Calculated properties

thermal ALD of Ru on Ru(0001) from Ru(EtCp)2, then O2, then NH3 (doses: 10 Pa for 2 s then 100 Pa for 10 s then 100 Pa for 10 s, with 5 s purges) was studied in a mean-field microkinetic model on r2SCAN+rVV10//rev-vdW-DF2 (worse than guessing on published processes) (remark: this model missed its lab check; the model has no sink for the precursor's carbon, so any that stays limits growth; self-limited growth, with solid RuO2 favoured), where its net Ru loading per cycle at T = 300 °C equals 1.3 atoms/nm².